{"formula": "a-InGaZnO₄ cooled at a rate of 3 × 10¹² K/s", "case": "O atom (bonded to 2 Ga and 1 Zn; 2.43 Å from the defect) at interstitial H (charge -1; as H on metal; nearest metals In at 1.9 Å, In at 2.0 Å, Ga at 2.7 Å, Ga at 2.8 Å and Zn at 3.0 Å)", "xc": "DFT-r2SCAN", "remark": "not checked against measurements; a learned potential made the glass; usually not the lowest form at this charge; without the cell's charged background, about 0.2 eV higher per unit of positive charge; with the core hole its sign may differ", "initial-state O 1s binding energy relative to the average for oxygen in the defect-free film [eV]": -0.21, "initial-state oxygen 1s core-electron binding energy minus that of the same atom without the defect [eV]": -0.24}